Calculated properties

GFN1-xTB (tight binding) predicts that SnSi5C6 (Cm, #8) has a longitudinal wave velocity of the polycrystalline aggregate of 9.505 km s⁻¹, a transverse wave speed c_T in a polycrystalline solid of 5.569 km s⁻¹ and a Debye temperature from elastic wave velocities of 813.8 K. DFT (r2SCAN) predicts that CuRuCoNi intermetallic (F-43m, #216) has a magnetic moment of 1.09 μ_B/atom. MEAM (force field) gives moissanite-6H (carborundum) (+3% equibiaxial strain in (0001)) a strain energy of 32.22 meV atom⁻¹ and a mean in-plane stress (negative in compression) of 15.81 GPa. PBE+D3(BJ) gives the strontium lead tin fluoride Sr2PbSnF8 (P4mm, #99) a CBM effective mass of 0.67 mₑ.